First-principles data

Calculations on the (100) surface of RhBiSb (space group P21/c) with DFT (r2SCAN) yield an adsorption energy of H by r2SCAN of -0.17 eV, an adsorption energy of S by r2SCAN of -0.21 eV and an adsorption energy of H less that of S by r2SCAN of 0.04 eV. Calculations on the (100) surface of Zr6RuO (space group Pmc21) (slab: large) with DFT (r2SCAN) yield an adsorption energy of H by r2SCAN of -1.16 eV, an adsorption energy of CO by r2SCAN of -3.573 eV and an adsorption energy of H less that of CO by r2SCAN of 2.41 eV. With DFT (r2SCAN), we obtain for the (010) facet of brownmillerite-type Ca2MnGaO5 (space group Ima2, no. 46) an adsorption energy of H by r2SCAN of -1.09 eV, an adsorption energy of CH3 by r2SCAN of 0.26 eV and an adsorption energy of H less that of CH3 by r2SCAN of -1.34 eV. Calculations on the (111) surface of Ni (space group Fm-3m) with DFT (r2SCAN) yield an adsorption energy of H by r2SCAN of -0.51 eV, an adsorption energy of O by r2SCAN of 0.04 eV and an adsorption energy of H less that of O by r2SCAN of -0.54 eV. With DFT (r2SCAN), we obtain for the (111) facet of half-Heusler TiFeSb an adsorption energy of H by r2SCAN of -1.09 eV, an adsorption energy of S by r2SCAN of -3.80 eV and an adsorption energy of H less that of S by r2SCAN of 2.70 eV. With DFT (r2SCAN), we obtain for the (111) facet of cubic NiCd (space group Fd-3m, no. 227) an adsorption energy of H by r2SCAN of -0.38 eV, an adsorption energy of S by r2SCAN of -1.466 eV and an adsorption energy of H less that of S by r2SCAN of 1.09 eV. Calculations on the (112) facet of tetragonal GdRu4Sn4Sb2 (space group I-42m, no. 121) with DFT (r2SCAN) yield an adsorption energy of H by r2SCAN of -0.96 eV, an adsorption energy of O by r2SCAN of -0.90 eV and an adsorption energy of H less that of O by r2SCAN of -0.05 eV. Calculations on the (11-21) facet of hexagonal HoRh3B2 (space group P6/mmm, no. 191) with DFT (r2SCAN) yield an adsorption energy of H by r2SCAN of -0.89 eV, an adsorption energy of S by r2SCAN of -2.276 eV and an adsorption energy of H less that of S by r2SCAN of 1.39 eV. With DFT (r2SCAN), we obtain for the (112) facet of tetragonal Ta2Ge (space group I4/mcm, no. 140) (slab: large) an adsorption energy of H by r2SCAN of -1.34 eV, an adsorption energy of S by r2SCAN of -3.01 eV and an adsorption energy of H less that of S by r2SCAN of 1.67 eV. With DFT (r2SCAN), we obtain for the (001) surface of AgCu2SbTe4 (space group I-42m) (slab: large) an adsorption energy of H by r2SCAN of 0.33 eV, an adsorption energy of Cl by r2SCAN of -0.09 eV and an adsorption energy of H less that of Cl by r2SCAN of 0.42 eV. With DFT (r2SCAN), we obtain for the (11-1) facet of monoclinic Sc5Te8 (space group C2/m, no. 12) an adsorption energy of H by r2SCAN of -0.12 eV. With DFT (r2SCAN), we obtain for the (0001) surface of eta-Hf3N2 (space group R-3m) (slab: large) an adsorption energy of H by r2SCAN of -1.46 eV. With DFT (r2SCAN), we obtain for the (001) facet of orthorhombic NaCu2O2 (space group Pnma, no. 62) an adsorption energy of H by r2SCAN of 0.42 eV. With DFT (r2SCAN), we obtain for the (110) facet of cubic Ti3Cu2O (space group P4132, no. 213) an adsorption energy of H by r2SCAN of -1.108 eV. Calculations on the (010) surface of Ti2TaC3 (space group Pnma) with DFT (r2SCAN) yield an adsorption energy of H by r2SCAN of -0.16 eV, an adsorption energy of OH by r2SCAN of -0.399 eV and an adsorption energy of H less that of OH by r2SCAN of 0.24 eV. Calculations on the (100) surface of Ti3Zn3N (space group Fd-3m) (slab: large) with DFT (r2SCAN) yield an adsorption energy of H by r2SCAN of -1.111 eV. Calculations on the (31-1) facet of monoclinic Pd6Pt3Cu (space group P21/m, no. 11) with DFT (r2SCAN) yield an adsorption energy of H by r2SCAN of -0.62 eV, an adsorption energy of CO by r2SCAN of -2.143 eV and an adsorption energy of H less that of CO by r2SCAN of 1.52 eV. With DFT (r2SCAN), we obtain for the (010) surface of Sr4RhPt (space group C2/c) an adsorption energy of H by r2SCAN of -0.564 eV, an adsorption energy of CO by r2SCAN of -1.37 eV and an adsorption energy of H less that of CO by r2SCAN of 0.81 eV. With DFT (r2SCAN), we obtain for the (10-10) surface of La5Ru19P12 (space group P-62m) an adsorption energy of H by r2SCAN of -0.99 eV. With DFT (r2SCAN), we obtain for monoclinic Zr4NbC5 (space group C2/m, no. 12) (slab: large) an adsorption energy of H by r2SCAN of -0.45 eV. With DFT (r2SCAN), we obtain for the (103) facet of tetragonal GdMn2Ge2 (space group I4/mmm, no. 139) an adsorption energy of H by r2SCAN of -0.08 eV, an adsorption energy of NH2 by r2SCAN of -0.92 eV and an adsorption energy of H less that of NH2 by r2SCAN of 0.83 eV. With DFT (r2SCAN), we obtain for the (010) facet of orthorhombic Nd3Ir (space group Pnma, no. 62) an adsorption energy of H by r2SCAN of -1.02 eV, an adsorption energy of CO by r2SCAN of -2.365 eV and an adsorption energy of H less that of CO by r2SCAN of 1.34 eV. Calculations on orthorhombic DyCoSi2 (space group Cmcm, no. 63) with DFT (r2SCAN) yield an adsorption energy of H by r2SCAN of -0.54 eV. Calculations on the (211) facet of cubic Rh3Pb7 (space group Im-3m, no. 229) with DFT (r2SCAN) yield an adsorption energy of H by r2SCAN of -0.202 eV.